Calculated properties

Task: estimate the r2SCAN+rVV10 result for the reaction C(CH3)3* → H* + CH2C(CH3)2(g) (β-hydride elimination; the group's β H atom goes to a surface Sb atom that is bonded to its site) at two bonded surface atoms (Ga-C(CH3)3 and bare Sb) on otherwise clean GaSb(110) (1.58 nm² cell).
Answer: new H-Sb bond length in the product 1.71 Å